Simulation summary

r²SCAN predicts that La2CuScS5 (Cmc21, no. 36) has a formation energy of -2.08 eV per atom. r2SCAN+U predicts that ZrVO4 (Cmmm) has a formation energy of -3.05 eV per atom. r²SCAN gives CsLiTiS3 (Cmcm, no. 63) a formation energy of -1.58 eV per atom. r²SCAN predicts that EuZrAs2 (R-3m, no. 166) has a formation energy of -1.47 eV per atom. r²SCAN gives YbPdGe (Imm2, no. 44) a formation energy of -0.92 eV per atom. r²SCAN predicts that RhCu5Al6 (Cmmm) has a formation energy of -0.39 eV per atom. r²SCAN gives K3Cd4F12 (Im-3, no. 204) a formation energy of -2.52 eV per atom. r2SCAN+U predicts that Ca2La8Cr5Ti5O30 (P-1) has a formation energy of -3.36 eV per atom. r²SCAN predicts that CrRh (Cmmm, no. 65) has a formation energy of -0.15 eV per atom. r²SCAN gives Rb4NaPu3O8 (R-3m, no. 166) a formation energy of -2.56 eV per atom. r2SCAN+U predicts that BaTbMn2O5 (P4/nmm, no. 129) has a formation energy of -2.85 eV per atom. r²SCAN gives Pb2GaSbS5 (Cmc21) a formation energy of -0.61 eV per atom.